DFT results

[DFT-r2SCAN] Mg2PdCu2 (space group R-3m): avg. Bader charge (Mg) = 1.56 e, avg. Bader charge (Pd) = -1.70 e, avg. Bader charge (Cu) = -0.71 e
[r2SCAN+rVV10] C16H16O3 (space group P-1): bulk modulus divided by modulus of rigidity = 2.13, speed of longitudinal sound waves = 3.67 km/s, S-wave velocity V_S = 1.97 km/s, Debye velocity = 2.20 km/s, Debye temp. = 315 K, theoretical minimum κ_L = 0.98 W/(m K)
[DFT-r2SCAN] BaPt2In2 (space group P4/nmm): DOS(E_F) (with SOC) = 0.54 per eV per atom
[r2SCAN+rVV10 shifted to the HSE06 gap] C10H9ClN2O4 (space group Pc): static refractive index n(0) = 1.80, electronic contribution to the dielectric constant = 3.24, real part of the complex refractive index at 589 nm = 1.87, Δn(λ → ∞) = 0.461, birefringence Δn at 589 nm = 0.564, ν_d = 15
[DFT-r2SCAN] Zr4Ni (space group P-1): reflectance (λ = 450 nm) = 55 %, reflectance (λ = 550 nm) = 59 %, reflectance (λ = 633 nm) = 61 %, reflectance (λ = 650 nm) = 61 %
[r2SCAN+U] Li2MnP4O12 (space group Pnma): conduction-band effective mass = 0.58 m_e
[r2SCAN+U] SrNi2V2O8 (space group I41cd): electron DOS effective mass = 9.3 m_e, effective DOS N_c (T = 300 K) = 7.1e+20 cm⁻³, energy separation to the next conduction band of the same spin = 0.00 eV, hole effective mass = 15 m_e, hole DOS effective mass = 11 m_e, effective DOS N_v (T = 300 K) = 9.1e+20 cm⁻³
[r2SCAN+rVV10] CaCd2Cl6 (space group R3): E(VB) − E(VB−1) = 0.00 eV
[DFT-HSE06] Li3Sr2US6 (space group C2/m): calculated band-gap energy = 2.88 eV
[DFT-r2SCAN] SrPd2In5 (space group Immm): avg. Bader charge (Sr) = 1.42 e, avg. Bader charge (Pd) = -1.00 e, avg. Bader charge (In) = 0.11 e
[r2SCAN+rVV10] C20H17NO8S2 (space group P1): electron effective mass m_e* (2° off the b-axis) = 9.5 m_e
[r2SCAN+U] Bi7Fe3Ti3O21 (space group Cm): enthalpy of formation = -1.95 eV per atom
[DFT-HSE06] Cs2RbLaF6 (space group P21/c): calculated lowest direct bandgap = 8.15 eV, calculated E_g^SOC = 8.06 eV
[r2SCAN+rVV10] Cd2PdBr8 (space group C2/m): conduction-band effective mass = 6.90 m_e
[DFT-r2SCAN] Zr3BS2 (space group C2/m): volume-normalized absorption cross section of a small nanosphere in water (400–700 nm) = 18 μm²/μm³, volume-normalized absorption cross section of a small nanosphere in water (700–1350 nm) = 6.8 μm²/μm³
[DFT-r2SCAN] Hf2CuZn16 (space group R3m): plasma frequency = 3.97 eV, root mean square (RMS) electron velocity on the Fermi surface = 6.49 ×10⁵ m/s, ρ_0λ product = 21.3 ×10⁻¹⁶ Ω m², min. plasma freq. = 3.91 eV, largest intraband plasma frequency = 4.09 eV, product of bulk resistivity and mean free path (ρ_0λ) along the optimal axis = 21.0 ×10⁻¹⁶ Ω m²